Simulation summary

At the Meep, on r2SCAN with the gap of HSE06 level, Mg3V2O8 (Cmce) shows a wire-grid extinction ratio at 193 nm of 26.3 dB and a wire-grid transmittance at 193 nm of 33 %.
At the r²SCAN level, zirconium tin oxide (ZrSn2O6) (#162) shows a density of 6.41 g/cm³, an energy above competing phases of 99 meV/atom and a cohesive energy of 5.64 eV/atom.
At the r²SCAN level, intermetallic FeCo5Ga4 (#166) shows a shear modulus of 96 GPa and a Young's modulus of 245 GPa.
According to vdW-DF-cx, Ge2Se3 (R-3m) has a density of 5.84 g/cm³, an energy above competing phases of 2 meV/atom and a states at Fermi level of 0.45 per eV per atom.
At the r²SCAN level, the (210) surface of Sr4MnAs4 (P42/nmc) shows a work function of 3.00 eV.
At the r²SCAN level, the (001) surface of FeB-type HfSi (Pnma) shows a work function of 3.74 eV.
According to r2SCAN+rVV10, T2-MgAl2C2 (10-12) (#164) has a surface energy of 1.94 J/m².
At the HSE level, As16 S17 (#1) shows a calculated band gap of 2.32 eV.
At the r²SCAN level, CaFe2O4-type BaLa2O4 shows a density of 6.34 g/cm³, an energy above competing phases of -13 meV/atom and a cohesive energy of 6.47 eV/atom.
At the r²SCAN level, scandium gallium nitride (Sc3GaN2) (#194) shows a calculated band gap of 0.00 eV.
According to r²SCAN, calcium chromium sulfide (Ca3CrS5) (#193) has a volume of 19.6 Å³ per atom.
At the r²SCAN level, As1 Cd1 In1 S1 (01-18) (#160) shows a surface energy of 0.51 J/m².